Calculated properties

With rev-vdW-DF2//r2SCAN+rVV10, we obtain for the removal of one surface atom as RhCl3(g) on initially bare Rh(111), after adsorbing 4.0 Cl per nm² (0.75 nm² cell) (remark: not checked against measurements; an upper bound; its electronic state is in doubt; r2SCAN+rVV10's magnetism here may be an artefact) a removal energy (at the easiest site found, with any ligands taken from the surface) of 7.81 eV. With HSE06, we obtain for the C–N complex (C_Ge–N_Ge) in diamond-cubic Ge (net spin moment: 1 μB for charge 0, 0 μB for charge -1) a transition level above valence band (0/-1) of 0.35 eV and a transition level below conduction band (0/-1) of 0.44 eV. With r2SCAN+rVV10, we obtain for the band of the twist of GeH2 bonded to two Ge (one mode per cell) at the reacting site after the step Ge2H6(g) → Ge2H5* + H* (at the two atoms of one dimer (bare Si and bare Ge)) on clean Si(001)-2×1 (2.4 nm² cell) (remark: the product may have lower forms) a harmonic wavenumber of 611 cm-1 and a harmonic wavenumber with D in place of H of 437 cm-1. With r2SCAN+rVV10, we obtain for the band of the C-H stretch of CH3 bonded to N (the 4th highest in wavenumber of 4 such; one mode per cell) at the reacting site after the step Ti(NMe2)4 → Ti(NMe2)3* + NMe2* on pristine Ru(0001) (slab model with a cell area of 1.0 nm²) (remark: the product may have lower forms) a mean length of the stretching bonds of 1.112 Å and a Cartesian force constant between the bond's two atoms (along the bond) of 24.4 eV/Å². With RPBE//r2SCAN+rVV10, we obtain for the reaction O-H* + ZrBr4 → O-ZrBr3* + HBr (first ligand exchange) on hydroxylated monoclinic HfO₂(-111) surface bearing 2.3 terminal OH and 2.3 bridging OH per nm² (computational cell spanning 1.31 nm^2) (remark: not checked against measurements; includes a rearrangement of the surface; other bonds change too) an adsorption energy before reaction (negative if bound) of -0.38 eV. Calculations on the aqueous cleavage of the Si-O bond of Si(OH)-O at a corner of the cube Si8O12, whose other corners bear H (a cluster model of SiO2) by HF (3 additional explicit water molecules, 1 M etchant, associative mechanism) with ωB97M-V/C-PCM//B3LYP-D4 (remark: this method missed its lab check; the change with temperature is unreliable) yield a log10 of the Eyring rate per bond in s⁻¹ (80 °C, 1 mol/L of etchant) of -0.1. With r2SCAN+rVV10//rev-vdW-DF2, we obtain for CH₃CH₂OH on Mo(110) in the presence of preadsorbed Cp (2.3 × 10¹⁴ cm⁻²) (periodic surface cell of 1.75 square nanometres) (remark: the same calculation in rev-vdW-DF2 missed its lab check on clean surfaces) an adsorption energy (negative if bound) of -0.90 eV. Calculations on a Sr dopant on a Zn site (Sr_Zn) in rhombohedral ZnInGaO₄ [No. 160] (ordered structure, neutral defects, concentration 1 × 10²⁰ cm⁻³, directionally averaged) with r2SCAN + T-matrix and Boltzmann transport (remark: this method missed its lab check; the real, disordered material conducts heat much less well) yield a lattice thermal conductivity at 300 K (with only the defect's mass change) of 23.4 W/(m K) and a lattice thermal conductivity at 300 K (with only the defect's force-constant change) of 16.3 W/(m K). With ωB97M-V/SMD//B3LYP-D4, we obtain for the second transition state for cleavage of the Si–N bond in the SiCN cluster model SiF₃-NHCH₃ by HF₂⁻ in water (3 further explicit waters, etchant at 1 mol/L, associative path; at this point: 2 H transfers) a Si-N Wiberg bond order (bond to the leaving group) of 0.64, an intrinsic atomic orbital charge on the central Si of 2.03 e and an intrinsic atomic orbital charge on the leaving N of -0.77 e. Calculations on V_O near the a-SiO₂/β-Ga₂O₃(010) interface (0.8 Å into the β-Ga2O3 from interface 1, at a site bonded to 2 Ga + 1 Si) with HSE06 (remark: one site in one model; a metastable level; includes a wider rearrangement of the stack; this method missed its lab check) yield a transition level above valence band of β-Ga2O3 (+2/+1) of 3.16 eV, a transition level below conduction band of β-Ga2O3 (+2/+1) of 1.04 eV, a transition level above valence band of amorphous SiO2 (+2/+1) of 3.69 eV and a transition level below conduction band of amorphous SiO2 (+2/+1) of 3.79 eV. With binary-encounter-Bethe (BEB) theory on G0W0 levels//ωB97X-D3(BJ), we obtain for gaseous InH(OiPr) (name: hydrido(isopropoxo)indium) (remark: this method missed its lab check) a peak total electron-impact ionization cross section of 15.7 Å². Calculations on O-doped InAlP₂ (P4̅m2), 6.25% O_P, 1.4×10²¹ cm⁻³ (atomically ordered alloy, neutral dopants on a regular lattice, r2SCAN cell of the dopant-free crystal, SOC off) with TASK on r2SCAN geometries (remark: not checked against measurements; other states lie between the host-like edges; the band edge that is followed isn't the host's outermost in this method) yield a computed change in the band gap on doping (between the host-like band edges) of 0.270 eV. With r2SCAN molecular dynamics, we obtain for the recoil ejection of F from the surface of Si₀.₅Ge₀.₅(100)-(2×1):H surface (initially one H per dimer atom) with HF added at a coverage of 3.3 nm⁻² (outermost F coordinated to 1 Si of the surface, one run after a 8.195 eV kick straight out along the normal, lateral cell area 1.22 nm², 0 K) a magnetic moment within the F's atomic spheres (at 76.06 fs) of 0.55 μB. Calculations on reconstructed amorphous Si₃N₄ containing F and NH, after uptake of 1.7 HF per nm² (in-plane supercell area: 1.16 nm2) with r2SCAN+rVV10 (remark: a rebuilt layer, which a real surface needn't reach; one patch of a glass that a learned potential made) yield a mean Bader charge (added F bonded to 1 Si) of -0.87 e and a mean F-Si bond length (added F bonded to 1 Si) of 1.578 Å. Calculations on a Ga atom (bonded to 5 O; 3.75 Å from the defect) at an O vacancy with one H 3.5 Å away (charge -1; as H on metal; the missing O was bonded to 3 In and 1 Zn; the metals nearest to the vacant site are In at 1.9 Å, In at 2.2 Å, In at 2.2 Å, In at 2.4 Å and Zn at 2.9 Å) in a-InGaZnO (In:Ga:Zn = 4:2:3) with HSE06 on r2SCAN geometries (remark: such values missed their lab check; a learned potential made the glass; it may ionize in a larger cell; metals trap two of the electrons, and in HSE06 such forms are almost never as stable as charge +1) yield a quadrupole coupling C_Q of ⁷¹Ga of 22.7 MHz. With LAK on r2SCAN geometries, we obtain for InAs (F-43m) with Hg on 1.56% of the In sites (2.8×10²⁰ cm⁻³) (periodic array of neutral dopants, at the undoped r2SCAN+rVV10 lattice, no spin-orbit coupling) (remark: the same calculation in HSE06 missed its lab check) a computed change in the band gap (undoped host with as many holes in jellium) of 0.002 eV, a rise of the absorption edge (undoped host with as many holes in jellium) of 0.242 eV, an optical effective mass (undoped host with as many holes in jellium) of 0.484 m_e and a unscreened plasma energy (undoped host with as many holes in jellium) of 0.890 eV.